Compound & Case & Functional & Remark & Result \\
\hline
low-density amorphous InGaZnO4 (5.24 g/cm³) & O atom (bonded to 2 In and 1 Zn at 1.90 to 2.13 Å), pristine, quenched model 5 & r2SCAN with semicore states & such values missed their lab check; a learned potential made the glass & quadrupole coupling C_Q of ¹⁷O 5.48 MHz \\
α-cristobalite SiO2 (101) with silanol number αOH = 4.9 nm⁻² (single silanols) & surface O atom (bonded to Si, and to Ta of the adsorbate; level with the adsorbate-free surface's top heavy atom) beside reacted Ta(NMe2)5 (turned into C10H31N5Ta (with H from the slab, on O)), adsorption density 0.61 nm⁻² & PBEsol ΔSCF on r2SCAN+rVV10 geometries & its lab check passed, but had no case like this; other products may be lower & core-level O 1s binding energy (from the vacuum level of the adsorbate-free surface, calibrated to one measured line) 536.34 eV; core-level O 1s binding-energy shift (relative to the substrate's own line) -1.60 eV \\